With AM05, we obtain for the (100) surface of MgVGe (P4/nmm) (7.6 Å film) a calculated bandgap of 0.00 eV.
With r²SCAN+rVV10, we obtain for an AgCuInPd2(11-20) slab (R3m, #160) (8.7-Å-thick slab) (remark: doubtful: the cells may differ in a second way, such as a distortion that only some of them made, so their differences needn't come from the stated change) a work function of 4.36 eV.
Calculations on the (100) surface of Mg2IrSi2 (P4/mbm) (9.3 Å film) with GGA-PBEsol yield a work function of 4.01 eV.
Calculations on Al4GaLa3O12 (Cm, #8) with HSE (remark: doubtful: the cell and its end members may not have kept one structure) yield an energy relative to the composition-weighted average of LaAlO3 and GaAlO3 in their P21/m forms of 41.84 meV/atom.
With PET-OMAD-S (machine-learned potential), we obtain for AuLa8Pb2Pt5 (Fmm2, #42) an E_f of -0.96 eV/atom.
Calculations on a N2STh2(11-20) slab (P-3m1, #164) (4.0-Å-thick slab) with HISS+SOC yield an electron affinity (EA) of 2.00 eV.
With r²SCAN, we obtain for the neutral point defect Cu_Pt in AlCu2Pt (C2/m, #12) (36-atom supercell) a mean outward displacement of first-shell atoms from the defect site of -0.050 angstrom and a largest displacement magnitude among host-lattice atoms of 0.175 angstrom.
Calculations on the neutral point defect Cd_Te (site 1 of 2) in Cd4Se3Te (P3m1, #156) (48-atom supercell) with GGA-PBEsol (remark: doubtful: the moment doesn't fit the electron count, so bands are partly filled on this k-mesh) yield a total magnetic moment per cell of 1.556 Bohr magnetons and a maximum local spin moment of 0.155 Bohr magnetons.
With PET-OMat-S (machine-learned potential), we obtain for a Bi2CaLi2Na2(11-20) slab (R-3m, #166) (4.9-Å-thick slab) a γ_surf of 0.41 J/m2.
Calculations on an Ag2GeS2Te(010) slab (Imm2, #44) (11.9-Å-thick slab) with GGA-PBEsol yield a γ_surf of 0.27 J/m2.
Calculations on a C11b PdTi2(101) slab (5.9-Å-thick slab) with r²SCAN yield a mean nearest-neighbour (NN) spacing of 2.678 angstrom, a distance between the top and bottom atomic planes of the slab of 4.577 angstrom and a smallest interatomic separation of 2.677 angstrom.
Calculations on BaGa4Ir2Rh (R-3m, #166) with r²SCAN yield an electronic density of states near the Fermi level (within about 0.4 eV) of 0.413 states/eV per atom.
With r²SCAN, we obtain for the (11-20) surface of BaSrZnAl (R3m) (4.5 Å film) a γ_surf of 0.57 J/m2.
Calculations on the point defect Hf_La in Ag2Al3La (P6/mmm, #191) (1 of 9 replaced) with r²SCAN (remark: doubtful) yield a ΔE_sub of 2.39 eV.
Calculations on the (010) surface of NbWMo4 (Cmm2) (6.7 Å film) with r²SCAN yield a work function of 4.77 eV.
Calculations on the point defect Au_Si in SiTa2 (I4/mcm, #140) (1 of 8 replaced) with LAK (remark: doubtful: it includes the strain energy of another functional's geometry) yield a ΔE_sub of 2.18 eV.
With r²SCAN, we obtain for an Al2CuTi(11-20) slab (R-3m, #166) (7.1-Å-thick slab) a work function of 3.96 eV.
With GGA-PBEsol, we obtain for the neutral point defect V_Sb in BaMg2Sb2 (I4/mmm, #139) (45-atom supercell) a calculated largest gap near EF of 0.249 eV and a calculated E_LUMO − E_HOMO of 0.000 eV.
Calculations on the point defect In_Sn in Pt2SnU (P63/mmc, #194) (1 of 8 replaced) with rMS-RPBEl (remark: doubtful: it includes the strain energy of another functional's geometry) yield a ΔE_sub of 0.32 eV.
With r²SCAN, we obtain for Cd2Th (P6/mmm, #191) (remark: doubtful) an electronic density of states near the Fermi level (within about 0.2 eV) of 0.812 states/eV per atom and a mean carrier speed at the Fermi energy of 4.409 10⁵ m/s.
With r²SCAN+D3(BJ), we obtain for the neutral point defect V_Li in Br6Li2Pd (P-31m, #162) (vs. pure elements, 27 atoms/cell) a defect formation enthalpy ΔHf of 4.49 eV.
Calculations on GeSb2Te4 (R3m, #160) with DFT-LDA yield a calculated largest gap near EF of 0.308 eV and a calculated E_LUMO − E_HOMO of 0.308 eV.
Calculations on an AlP3(0001) slab (R-3m, #166) (9.1-Å-thick slab) with r²SCAN+rVV10 yield a γ_surf of 0.47 J/m2.
With HSE, we obtain for a BiInO3(001) slab (Pnma, #62) (11.2-Å-thick slab) a γ_surf of 0.68 J/m2.